Computed values

r2SCAN+rVV10 gives a surface Ti atom (bonded to 5 O, and to N of the adsorbate; 1.2 Å below the adsorbate-free surface's top heavy atom; one of 2 alike) beside the adsorbed product of the step N2H4 → NHNH2* + H* (N2H4 dissociates at a bond to H) on clean rutile-TiO2(110) slab (0.87 nm⁻² coverage) (remark: the product may have lower forms) a Ti-O bond length (min) of 1.93 angstrom, a largest bond length d(Ti–O) of 2.06 angstrom and a bond length between surface Ti and adsorbate N of 2.00 angstrom.